## OH-terminated α-cristobalite SiO₂(101) with 4.9 single Si-OH groups per nm², band of the O-H stretch of OH bonded to Hf and Si (one mode per cell) at the reacting site after the step Hf-O-H* + Ti(OMe)4 → Hf-O-Ti(OMe)3* + MeOH (earlier: HfCl4 binds at O-H and loses Cl as HCl, then H2O replaces the grafted group's Cl with OH, releasing HCl (three times)), 1.6 nm² surface cell
DFT (PBEsol) results
remark: not checked against measurements; the product may have lower forms; rough, from few k-points
total in-plane IR intensity per cell (both components added): 160 km/mol